Calculated properties

At the r2SCAN+rVV10 level, the reaction Zn-O + H2O → Zn-OH + H-O of one molecule with one Zn-O bond in ZnSnO3 (amorphous) (one 2 Å Zn–O bond chosen for a low transition state, attacked Zn bonded to 4 O, leaving O bonded to 2 Zn and 1 Sn at 97° and 125° to the bond, in the product) (remark: a learned potential made the glass; other bonds change too) shows an interatomic distance from the attacked Zn center to the leaving-group O of 2.92 angstrom, a distance of the molecule's oxygen atom from the attacked zinc atom of 1.92 angstrom, an O(molecule)–H(transferred) distance of 1.39 angstrom and a distance between the leaving O and the transferred H of 1.06 angstrom.